| Crystal | Case | Method | Remark | Trap energy above the valence band of 1L WS₂, 0/-1 transition [eV] |
|---|---|---|---|---|
| tungsten on the hafnium site near the a-HfO₂/1L-WS₂ interface | 2.2 Å from interface 1 in a-HfO₂, coordinated by 7 O | r²SCAN+rVV10 | one site in one model; a metastable level in HSE06; the defect moves or rebonds away from this site; the same calculation in HSE06 missed its lab check | 1.69 |